A surface O atom (bonded to 3 Al; accepting an H bond from O; 2.9 Å below the adsorbate-free surface's top heavy atom) beside reacted SiCl2 (turned into Cl2HOSi (with OH from the slab, on Al)) on non-crystalline Al2O3 carrying 7.2 OH per nm² of surface (coverage 0.90 per nm²) was studied in r2SCAN+rVV10 (remark: one small patch, and a learned potential made the glass; the surface is metastable, as it has a lower form; other products may be lower), where its shortest O–Al bond length equals 1.78 Å, its maximum bond distance r_max(O–Al) equals 1.96 Å and its accepted H-bond length (H···acceptor, O donor) equals 1.59 Å.